one hydrogen atom introduced into the amorphous TaN structure, strongest binding site in one cell, Ta neighbor distances 1.88/2.06/2.22 Å
functional: r2SCAN
remark: a learned potential made the glass
q_Bader(H): -0.56 e
approx. partial volume V_H: 0.8 Å³
maximum host-atom displacement (Ta atom): 0.04 Å